Computed values

[transition-state theory with Eckart tunneling on PW6B95-D3(BJ)//ωB97X-D3(BJ)] gas-phase reaction SiCl(CH3)3 + Si(NH2)3 → Si(CH3)3 + SiCl(NH2)3, second reactant: a molecular model of a K centre, which is a threefold Si with an unpaired electron; surface modeled: silicon nitride (remark: not checked against measurements): log10(k_∞/cm³ molecule⁻¹ s⁻¹) at 100 °C = -22.0, log10(k_∞/cm³ molecule⁻¹ s⁻¹) at 200 °C = -20.5, log10(k_∞/cm³ molecule⁻¹ s⁻¹) at 300 °C = -19.6, log10(k_∞/cm³ molecule⁻¹ s⁻¹) at 400 °C = -18.9
[PBE0-D3(BJ)] gaseous Ru(C2H5)Cp(CO)2: μ = 3.16 D, HOMO eigenvalue = -6.56 eV, calculated HOMO-LUMO gap = 5.86 eV, zero-point vibrational energy = 441.0 kJ mol⁻¹, standard absolute entropy, 298 K = 464 J/(mol K)
[scalar-relativistic r2SCAN] neon–silver neutral-atom pair in isolation, lowest electronic state found, interaction energy divided by the bare nuclear Coulomb repulsion (remark: not checked against measurements): screening function χ at an internuclear separation of 1.8 Å = 0.000611, screening function χ at an internuclear separation of 2 Å = 0.000299, screening function χ at an internuclear separation of 2.2 Å = 0.000148, screening function χ at an internuclear separation of 2.4 Å = 7.3e-05, screening function χ at an internuclear separation of 2.6 Å = 3.45e-05, screening function χ at an internuclear separation of 2.8 Å = 1.47e-05
[PBE0-D3(BJ)//ωB97X-D3(BJ)] gaseous RuMe3⁻, singlet, anion of: trimethylruthenium: relative electronic energy of the triplet (singlet = 0) = 0.42 eV
[PBE0-D3(BJ)//ωB97X-D3(BJ)] gaseous Ni(CO)(N2), name: carbonyl(dinitrogen)nickel (remark: not checked against measurements; the double hybrid and the other functionals disagree): vertical ionization potential = 7.48 eV, AIE = 7.32 eV, vertical electron affinity (VEA) = 0.33 eV, adiabatic electron affinity (AEA) = 0.54 eV, first VDE of the corresponding monoanion = 0.69 eV
[transition-state theory on ωB97M-V//r2SCAN+rVV10] amorphous Si₃N₄ surface with 4.3 NH₂ nm⁻² and 4.3 NH nm⁻², reaction Ru(tmm)(CO)3 → Ru(tmm)(CO)2* + CO (Ru(tmm)(CO)3 = tricarbonyl(trimethylenemethane)ruthenium) at a full inhibitor layer of dichlorodimethylsilane (bound by SiMe2Cl2 + H* → SiC2H6Cl* + HCl; 2.6 per nm²), less one molecule per cell,, 1.16 nm² surface unit cell, gas-phase pressure of 10 Pa (remark: not checked against measurements; an unconfirmed saddle; its edge-sharing tetrahedra may be unusually reactive; one patch of a glass that a learned potential made; the slab has a lower form; with estimated vibrations): log₁₀ of the net reaction rate per surface site (s⁻¹) at 150 °C, side reactions ignored = -13.8, log₁₀ of the net reaction rate per surface site (s⁻¹) at 250 °C, side reactions ignored = -11.2, log₁₀ of the net reaction rate per surface site (s⁻¹) at 350 °C, side reactions ignored = -9.4
[r2SCAN+rVV10] clean (0001) face of Al₂O₃ in the alpha phase, O atom (bonded to H and C, and to Al of the surface) of intact adsorbed MeOH, at a coverage of 0.73/nm²: bond distance R(O–H) = 0.97 Å, bond distance R(O–C) = 1.46 Å, O(adsorbate)-Al(surface) bond distance = 1.90 Å, height above the topmost non-hydrogen atom of the adsorbate-free surface = 2.1 Å
[r2SCAN+rVV10//rev-vdW-DF2] MoO₂(ads) on the mixed Mo–Si termination of tetragonal MoSi₂(110) (remark: the same calculation in rev-vdW-DF2 missed its lab check): chemisorption or physisorption energy (negative if bound) = -5.56 eV, formation energy w.r.t. Mo(s) + H₂O(g) + H₂(g) = -1.12 eV
[r2SCAN ΔSCF on r2SCAN+rVV10 geometries] clean Ir(111), Cl atom (bonded to 3 Ir of the surface) of reacted WCl6 (split into Cl5W (on Ir) and Cl (on Ir)), at a coverage of 0.98/nm² (remark: its lab check passed, but had no case like this; other products may be lower): Fermi-referenced Cl 2p3/2 XPS binding energy calibrated to a single measured peak = 198.64 eV
[r²SCAN] amorphous In-Ga-Zn oxide (In:Ga:Zn = 1:1:4), Zn atom (neighbours O at 1.91, 1.91, 1.93 and 2.13 Å; nearest metal Zn at 2.71 Å), defect-free, quenched sample 4 (remark: not checked against measurements; a learned potential made the glass): Zn 1s binding energy shift without final-state effects, relative to the Zn average in the defect-free film = 0.07 eV
[PBEsol] Ta surface vacancy on CuAl₂-structured Ta₂Si(110) with mixed Si–Ta termination, non-reconstructed surface, lowest-γ termination (remark: the same calculation in r2SCAN missed its lab check on pure metals' adatoms; this ideal face wouldn't be stable in equilibrium): migration energy along [001] = 3.12 eV, Arrhenius activation energy for diffusion (formation + migration) in direction [001], stoichiometric material at 300 °C = 3.30 eV
[CCSD(T)//ωB97X-D3(BJ)] gas-phase dissociative electron attachment e⁻ + MoO2Cl(OMe) → MoO2Cl + OCH3⁻ (remark: not checked against measurements; some of this molecule's thresholds have a large triples correction): 0 K thermochemical limit for the reaction = 2.70 eV
[RPBE//rev-vdW-DF2] the reaction Hf(NH2)Cl3* → Hf(NH2)Cl2* + Cl* on Hf/N-terminated HfN(100) (remark: the program warned about an electronic state): barrier height from the adsorbed reactant to the transition state = 1.12 eV
[r²SCAN] Σ9 (114)[11̄0] symmetric tilt bicrystal of bcc Mo with interstitial C at the grain boundary, 1 C/(0.21 nm² GB), tension ⊥ GB, T = 0 K, fixed lateral cell, 36-site bicrystal, min. width 4.5 Å, GB–GB distance 14 Å, ε vs. clean bicrystal length, tension > 0: normal stress at 0% strain = -4.5 GPa, normal stress at 3% strain = 7.9 GPa, normal stress at 6% strain = 17.9 GPa, normal stress at 9% strain = 25.5 GPa, normal stress at 12% strain = 31.3 GPa, normal stress at 15% strain = 35.3 GPa
[r²SCAN] amorphous InGaZnO4 of low density (5.53 g/cm³), O atom (bonded to 1 In, 1 Ga and 1 Zn; 3.58 Å from the defect) at an O vacancy (charge 0; the missing O was bonded to 2 In and 2 Ga; nearest metals Ga at 1.7 Å, In at 1.8 Å, In at 2.4 Å, Ga at 2.5 Å and In at 3.3 Å) (remark: not checked against measurements; a learned potential made the glass; with the core hole its sign may differ): O 1s binding energy shift without final-state effects, relative to the O average in the defect-free film = -0.59 eV, O 1s BE shift (initial state only, same atom, defective minus pristine) = 0.10 eV
[r²SCAN] amorphous indium-zinc oxide (1:1 In:Zn), Zn atom (neighbours O at 1.94, 1.97 and 2.11 Å; H at 1.77 and 1.79 Å; nearest metal In at 2.87 Å; 1.77 Å from the defect) at an O vacancy holding two H (charge 0; as two H on metals; the missing O was bonded to 3 In and 1 Zn; nearest metals Zn at 1.9 Å, In at 2.1 Å, In at 2.2 Å, In at 2.7 Å and Zn at 3.2 Å) (remark: not checked against measurements; a learned potential made the glass; with the core hole its sign may differ): Zn 1s binding energy shift without final-state effects, relative to the Zn average in the defect-free film = 0.58 eV, Zn 1s BE shift (initial state only, same atom, defective minus pristine) = 0.64 eV